Calculations on the reaction O-H* + benzaldehyde → O-(benzaldehyde·H)* on amorphous SiO₂ surface with an OH density of 4.1 nm⁻² (A = 1.45 nm², P = 10 Pa) with transition-state theory on ωB97M-V//r²SCAN+rVV10 (remark: r2SCAN+rVV10 missed its lab check on sticking probabilities; one patch of a glass that a learned potential made; the product can fall back, so it assumes a further step that takes 1 s; the slab has a lower form) yield a log10(r_net / s⁻¹) per site at 150 °C, competing reactions neglected of -6.1, a log10(r_net / s⁻¹) per site at 250 °C, competing reactions neglected of -6.8, a log10(r_net / s⁻¹) per site at 350 °C, competing reactions neglected of -8.1 and a log10(r_net / s⁻¹) per site at 450 °C, competing reactions neglected of -9.1.